Computed values

According to DFT-PBEsol, NbSiC2 [P3m1] (+1.5% uniaxial strain along [1-100], other dimensions held) has a calculated bandgap of 0.00 eV.